Computed values

[optB86b-vdW] 6-layer stack of WS2 in AbA BcB AbA BcB CaC BcB stacking, stacking order: bottom → top, anions: uppercase (remark: not checked against measurements): lattice constant (fixed at the lone layer's) = 3.168 Å, electrostatic potential step (vacuum above minus below) = -57.7 mV, out-of-plane 2D polarization (positive upward) = -0.511 pC/m
[LC-ωPBE-D3(BJ)/SMD//B3LYP-D4] Si-Ge bond oxidation of the SiGe model cluster Si(GeH3)2(OH)-GeH3 by aqueous peroxyacetic acid/HF, stepwise oxidation by 1 molar preassociated etchant with 3 added explicit waters (remark: this method missed its lab check; ωB97M-V's barriers for Ge and SiGe are far above those from measured etch rates): Gibbs energy barrier at 25 °C (largest rise from the reactants or any minimum reached first) = 100.6 kJ/mol, log10 of the Eyring rate per bond in s⁻¹ (25 °C, 1 mol/L of preassociated etchant) = -4.8
[r²SCAN] wurtzite GaN in P63mc, Be on Ga's site next to Mg on Ga's site, net spin 0 μB at charge 0 and 1 μB at charge -1 (remark: one charge is never the lowest (negative U); the spin is unsure; one charge would lose its carrier to a band; from an extrapolated curve; such values missed their lab check): relaxation energy (charge 0, from the geometry of charge -1) = 0.23 eV, relaxation energy (charge -1, from the geometry of charge 0) = 3.46 eV
[harmonic transition-state theory on RPBE//rev-vdW-DF2] reaction Ru(hfac)2(CO)2* → Ru(hfac)(CO)2* + hfac* on Ru(0001) precovered with 0.6 hfac per nm², 1.59 nm² cell, hfac: hexafluoroacetylacetonate (remark: an adsorbed state may be short-lived; DFT didn't follow the whole path; may be too fast, as any rise to the separated fragments isn't counted; the reactant is unbound in this method, so this means little): log10 of the forward rate constant in s⁻¹ (200 °C) = 13.0, log10 of the forward rate constant in s⁻¹ (300 °C) = 13.1, log10 of the forward rate constant in s⁻¹ (400 °C) = 13.1
[GGA-PBEsol] pentatungsten trisilicide in I4/mcm, No. 140, W5Si3-type phase, under pure shear stress on (010) along [001] (remark: the same calculation in r2SCAN missed its lab check): ideal shear strength (first peak of the true stress) = 17.4 GPa
[PBEsol on HSE06 geometries] zinc-blende Si0.5Ge0.5, substitutional Pt on the Si site, an ordered alloy, charge +1, spin 1/2, about C3v symmetry, nucleus: Si with 4 Ge at 2.40 Å, 7.8 Å from the atom with the most spin, mean of 3 alike (remark: sensitive to the k-mesh): net spin on the atom (in its Voronoi cell) = 0.013 electrons
[HSE06] alpha-alumina in R-3c, No. 167, complex of the O vacancy and substitutional Hf on the Al site, charge 0, spin 1/2, about C1 symmetry, nucleus: O with 4 Al at 1.85 to 2.02 Å, 3.27 Å from the atom with the most spin: isotropic ¹⁷O hyperfine coupling a = -29.7 MHz, axial ¹⁷O hyperfine coupling b (A∥ = a + 2b) = -4.97 MHz, quadrupole coupling eQVzz/h of ¹⁷O = 2.29 MHz, field-gradient asymmetry η = 0.53, net spin on the atom (in its Voronoi cell) = 0.043 electrons, net s spin on the atom (in its PAW sphere) = 0.003 electrons
[PBE0-D3(BJ)//ωB97X-D3(BJ)] gas-phase dissociative electron attachment e⁻ + CoCp(NMe3) → Co(NMe3) + Cp⁻ (remark: not checked against measurements): thermochemical threshold energy at 0 K = 1.64 eV
[ωB97X-D3(BJ)] the transition state of the gas-phase ligand exchange BBr3 + SiH2Cl2 → BHBr2 + SiHBrCl2, singlet path: magnitude of the imaginary frequency = 121 cm-1, B-Si distance (additional bond between the two reactants) = 2.52 Å, B-Si Mayer bond order (additional bond between the two reactants) = 0.15, total Hirshfeld charge on the first reactant's atoms = -0.12 e
[PW6B95-D3(BJ)//ωB97X-D3(BJ) (ωB97X-V for some structures)] reactant complex of the gas-phase protolysis Ni(tmeda)Cl2 + HN(CH3)2 → Ni(N(CH3)2)(tmeda)Cl + HCl, triplet; tmeda: tetramethylethylenediamine (remark: not checked against measurements): enthalpy at 298 K relative to the separated reactants = -76.1 kJ/mol
[ωB97X-D3(BJ)] the gas-phase protolysis Al(CH3)2I + HI → Al(CH3)I2 + CH4: Al-I distance (new bond in the first product) = 2.44 Å, Al-I Mayer bond order (new bond in the first product) = 1.23, Hirshfeld charge on the Al in the first product = 0.44 e, H-C distance (new bond in the second product) = 1.10 Å, H-C Mayer bond order (new bond in the second product) = 1.00
[GGA-PBEsol] Ir in Fm-3m, randomly placed Ti atoms on Ir sites, 5.8 per 100 lattice sites: root-mean-square displacement of the atoms from their lattice sites = 0.03 Å, largest principal strain against the perfect crystal at equal volume (in any cell, uncertain by up to 2 points) = 0.1 %
[ωB97M-V//ωB97X-D3(BJ)] gas-phase dissociation Ni(allyl)(hfac)⁻ → Ni(allyl)⁻ + hfac, hfac: hexafluoroacetylacetonato (remark: not checked against measurements): dissociation energy at 0 K = 5.64 eV
[r2SCAN+rVV10] hydroxylated (-111)-oriented monoclinic HfO2 surface with 2.3 × 10¹⁴ terminal and 2.3 × 10¹⁴ bridging OH per cm², band of the C-C stretch of CH2 bonded to C and Si (mixed with the C-C stretch of CH3 bonded to C; rock of CH3 bonded to C; the lower in wavenumber of 2 such; one mode per cell) at the reacting site after the step O-H* + Si(nPr)Cl3 → O-Si(nPr)Cl2* + HCl, computational cell 1.3 nm² in area (remark: not checked against measurements; the product may have lower forms): infrared intensity (per cell, field normal to the surface) = 12 km/mol
[r2SCAN + T-matrix and Boltzmann transport] aluminum nitride, interstitial Ni, q = +1, S = 1/2, no electron-phonon scattering, defect density 1e20 cm⁻³, orientational average (remark: this method missed its lab check on dopants that give free carriers; the defect's scattering is probably a little low; leaves out scattering by the defect's spin or reorientation): lattice thermal conductivity at 300 K (with only the defect's force-constant change, as if it had no mass) = 120 W/(m K)
[PBE0-D3(BJ)/SMD//B3LYP-D4] hydrolytic cleavage of the indium–phosphorus bond of the InP model compound In(OH)2(H2O)-PH2 by H3O⁺ in aqueous acid, hydrolysis in 1 M etchant with 6 extra explicit solvent waters (remark: this method missed its lab check; no saddle was found, so a constrained structure stands in for it; includes the metal's uptake of water; the metal may hold too few waters): Gibbs energy of the second transition state relative to the separated reactants (In-P breaks, 25 °C) = 2.7 kJ/mol